First-principles data

ordered LiMg0.5Cd0.5 (space group F-43m) by r²SCAN => net moment 0.00 μB/atom
ZnBa2Se3 (space group Pnma) by r2SCAN+rVV10 => net moment 0.00 μB/atom
Al5Mo (space group R32) by r²SCAN => net moment 0.00 μB/atom
SnCsICl2 (space group P4/mbm) by r2SCAN+rVV10 => density 4.05 g/cm³, energy above competing phases 36 meV/atom, cohesive energy 3.13 eV/atom
RbB2F7 (space group P-42_1m) by r²SCAN => electronic permittivity 1.82
TaRbB6O12 (space group R-3) by HSE => calculated least direct gap 6.58 eV
Na3AsSe4 (space group I-43m) by r2SCAN+rVV10 => energy of formation -0.84 eV/atom
KC8 (space group P6/mmm) by GGA-PBEsol => volume 12.4 Å³/atom
IrTe2 (iridium ditelluride) (space group C2/m) by r²SCAN => resistivity at 300 K of a square wire 8 nm wide in r2SCAN 62.3 μΩ cm
Ar3Hg (space group P63/mmc) by r2SCAN+rVV10 => volume 48.8 Å³/atom
LiAg3 (space group Pm-3m) by r²SCAN => volume 16.5 Å³/atom
KH2AsO4 (potassium dihydrogen arsenate) (space group Fdd2) by r²SCAN => volume 13.1 Å³/atom
In9Ir2Ba (space group P6/mmm) by r²SCAN => energy of formation -0.40 eV/atom
PtPdMg2Ba (space group I4mm) by DFT-LDA => net moment 0.00 μB/atom
LaMg2Pd (space group Cmcm) by r²SCAN => volume 23.8 Å³/atom
LiAlCl4 (lithium tetrachloroaluminate) (space group I-4) by DFT-LDA => depth of absorption at 30.4 nm by TDDFT 479.4 nm, depth of absorption at 58.4 nm by TDDFT 13.6 nm, reflectance at 30.4 nm by TDDFT 0.24 %, reflectance at 58.4 nm by TDDFT 6.5 %, depth of absorption at 30.4 nm over that at 58.4 nm 35.2